c-boron nitride, V_{B}–S_{N} pair, charge -1, spin 1/2, about C3v symmetry, nucleus: N with 3 B at 1.49 to 1.51 Å, 2.35 Å from the atom with the most spin, mean of 3 alike by DD-PBE0 on HSE06 geometries => isotropic ¹⁴N hfcc 24.4 MHz, axial part b of the ¹⁴N hyperfine interaction (A∥ = a_iso + 2b) 8.72 MHz, C_Q(¹⁴N) -2.06 MHz, integrated spin magnetization in the atom's Voronoi volume 0.156 electrons